We ran GGA-PBEsol on NaAg3Sr2S4 in Cm and found that its bulk modulus K is 58 GPa.

When YSc2AlN4 in Pmmm is calculated with PET-OMAD-S (machine-learned potential), the lowest optical phonon frequency at Γ (imaginary shown as negative) is -137.9 cm⁻¹.

We ran DFT-LDA on ScZrGe2As2 in P4mm and found that its DOS within ~0.4 eV of EF is 0.527 states/eV per atom.

When K2CdGeS4 in #5 is calculated with PET-OMAD-S+D3(BJ) (machine-learned potential), the lowest optical phonon frequency at Γ (imaginary shown as negative) is 48.45 cm⁻¹.

When ScMoSnN in #186 is calculated with GGA-PBEsol, the E_f is -0.85 eV per atom.

We ran PET-OMAD-S (machine-learned potential) on BaMgAg2V2O8 in P-3 (+2.25% uniaxial strain along [1-100], other dimensions held) and found that its lowest optical phonon frequency at Γ (imaginary shown as negative) is 13.88 cm⁻¹.

We ran WC on CdInPSe in #160 and found that its volume is 27.0 Å^3/atom.

When TaW2 in #67 is calculated with PET-OMat-S (machine-learned potential), the volume is 16.8 Å^3/atom.

Measurements on BaSnO3 (Pm-3m) find a density of 7.24 g/cm³. We ran GGA-PBEsol on BaSnO3 (barium metastannate) in #167 and found that its density is 7.209 g/cc, its lattice parameter along the a axis is 5.829 Å and its c-axis lattice parameter is 14.28 Å.

We ran r²SCAN on ordered Sn0.5Ge2.5N4 in #216 ((001) biaxial strain, ε = +1.6%) and found that its lowest optical phonon frequency at Γ (imaginary shown as negative) is 140.0 cm⁻¹, its lattice thermal conductivity (κxx + κyy + κzz)/3 at room temperature is 26.00 W m⁻¹ K⁻¹, its in-plane (⊥ c) lattice thermal conductivity at room temperature is 24.63 W m⁻¹ K⁻¹, its lattice thermal conductivity parallel to c (300 K) is 28.73 W m⁻¹ K⁻¹ and its orientation-averaged phonon thermal conductivity at room temperature for isotopically pure material is 27.14 W m⁻¹ K⁻¹.

We ran PBEsol+D3(BJ) on InGa2AlP4 in #111 (at the lattice parameters of InGa2AlAs4) and found that its theoretical lowest direct band-gap energy E_dir is 0.772 eV.

We ran PET-OMat-S (machine-learned potential) on Ta3Mo2 in #166 and found that its lowest optical phonon frequency at Γ (imaginary shown as negative) is 134.4 cm⁻¹.